DFT results

A freestanding 0.61-nm-thick (110)-oriented thin film of NiAl in Pm-3m (3 atomic layers, with 8.6 O atoms/nm² adsorbed in an ordered layer on the top face) was studied in DFT-r2SCAN, where its perpendicular offset Δz of O above the highest-lying atom of the film equals 0.79 Å, its shortest O–Al adsorbate–substrate distance equals 1.77 Å and its shortest O–Ni adsorbate–substrate distance equals 1.95 Å.

Within r2SCAN+rVV10, an isolated slab with 6 metal-atom layers built from bulk P21/c HfO2 in the (001) orientation (2×1 cell, bare) (remark: not checked against measurements) is found to have a surface stress along the 10.17 Å cell edge (tensile positive) of 3.13 N/m, a surface stress ⊥ 10.17 Å cell edge (+ tensile, − compressive) of 4.40 N/m and an absolute value of the shear surface stress τxy with x parallel to the 10.17 Å lattice vector of 5.72 N/m.

a shorted thin-film capacitor of wurtzite-structured GaN(0001) with Ti-terminated TiC(111) as top and bottom electrodes (8 cation planes thick, rock-salt TiC strained to fit the film, abrupt single-domain model) was studied in RPBE on r2SCAN+rVV10 geometries (remark: the same calculation in r2SCAN+rVV10 missed its lab check; a band edge is near the Fermi level in r2SCAN+rVV10, so carriers may spill into the film; includes any change in the interface's bonding), where its change in electron barrier height on polarisation reversal (pointing away from the electrode minus towards it) equals -0.84 eV.

A nearest-neighbor H(i)–H(i) pair in hexagonal La2O3 (charge +2, at a 4-fold site of O, C1 but nearly Cs symmetry, local vibrational mode: the highest of 6, shared by the defect's H and H) was studied in PBEsol at r2SCAN's lattice, where its harm. freq. equals 2924 cm^-1.

the cleavage of the Si–N bond by aqueous HF2⁻ in the Si(OH)3-NHBH2 cluster model of SiBN (3 further explicit waters, etchant at 1 mol/L, associative path) was studied in LC-ωPBE-D3(BJ)/SMD//B3LYP-D4 (remark: this method missed its lab check; in ωB97M-V/SMD it lies below a neighboring minimum, so is no barrier from that side), where its Gibbs energy ΔG of transition state 2 (transfer of hydrogen) relative to the infinitely separated reactants at 25 °C equals 66.4 kJ/mol.

Within r2SCAN on r2SCAN+rVV10 geometries, a C atom (in C9H9O3Ru; bonded to 2 H and C, and to Ru of the surface) of the adsorbed product of the step Ru(dmbd)(CO)3 → C9H9O3Ru* + H* (Ru(dmbd)(CO)3 dissociates at a C-H bond of one of the diene's methyls; dmbd = 2,3-dimethylbutadiene) on Ru(0001), with a quarter layer of O in hcp hollows (2×2) (coverage 0.99 per nm²) (remark: the product may have lower forms) is found to have a net Bader charge of the carbon atom in the ground state of -0.15 e, an atoms-in-molecules (AIM) charge on C with the core vacancy present and its charge counted of -1.13 e and a screening electrons gained by the adsorbate with the core hole (Bader count, which overstates charge transfer) of 0.80.

Hf(NMe2)4 adsorbed on hydroxylated wurtzite ZnO(10-10), with 3.0 terminal OH, 3.0 bridging OH and 3.0 H2O per nm² (coverage 0.75 per nm², intact) was studied in HSE06-D3//r2SCAN+rVV10 (remark: not checked against measurements; at best metastable, as a reacted form is lower in r2SCAN+rVV10), where its energy of adsorption, negative when adsorption is favorable equals -1.50 eV.

Dissolved Cu in Rh in Fm-3m was studied in PBEsol on r2SCAN geometries (remark: the same calculation in r2SCAN missed its lab check on differences between solutes), where its equilibrium vacancy-mechanism diffusion activation energy Q, measured from its lowest-energy site equals 3.95 eV.

the aqueous cleavage of the Ge-H bond of Ge(GeH3)2F-H (a cluster model of germanium) by HF (3 further explicit waters, etchant at 1 mol/L, associative path) was studied in PBE0-D3(BJ)/SMD//B3LYP-D4 (remark: this method missed its lab check; in ωB97M-V/SMD it lies below a neighboring minimum, so is no barrier from that side), where its first transition-state Gibbs energy referenced to infinitely separated reactants (germanium–fluorine bond formation and 2 hydrogen transfers, 25 °C) equals 42.6 kJ/mol.

An O atom (bonded to 1 In and 2 Ga; 3.39 Å from the defect) at interstitial H (charge +1; as a hydroxyl; nearest metals Ga at 2.4 Å, Zn at 2.5 Å, Ga at 2.5 Å, Ga at 2.8 Å and In at 2.9 Å) in a-InGaZnO (In:Ga:Zn = 2:2:1) was studied in DFT-r2SCAN (remark: not checked against measurements; a learned potential made the glass; includes a lasting rearrangement of the glass; without the cell's charged background, about 0.2 eV higher per unit of positive charge; with the core hole its sign may differ), where its O 1s binding energy shift in the initial-state approximation, relative to the O mean in the pristine film equals -0.04 eV and its defect-induced initial-state shift in the O 1s binding energy of the same atom equals 0.09 eV.

Within r2SCAN+rVV10, one He atom in a-C:H (36 at.% H, C96H54) (at one cell's lowest site, centred 2.77 Å from the nearest atom of the undisturbed glass, closest contact He to H 2.77 Å, at rest) (remark: the glass is a bond-switching model) is found to have a rigid-host harmonic ω_max of the guest of 80 cm^-1.

Within transition-state theory on ωB97M-V//r2SCAN+rVV10, the reaction OH* + ethanedithiol → C2H5S2* + H2O (ethanedithiol = 1,2-ethanedithiol) on non-crystalline SiO2 with 4.1 surface OH groups per square nanometer (1.45 nm² cell, gas at 10 Pa) (remark: r2SCAN+rVV10 missed its lab check on sticking probabilities; one patch of a glass that a learned potential made; the slab has a lower form) is found to have an Arrhenius activation energy referenced to the adsorbed state at 250 °C of 1.80 eV, a log10(k/s⁻¹) from the adsorbed state at 250 °C of -7.0, a log10 of the back-reaction rate constant in s⁻¹ at 250 °C of 0.9 and a log10 of the reactive sticking probability at 250 °C of -16.1.